First-principles data

When the 193Ir Mössbauer spectrum of Sn4ZnIr3La2 (P-4m2) is calculated with DFT (r2SCAN), the mean isomer shift against Ir metal is -0.04 mm/s.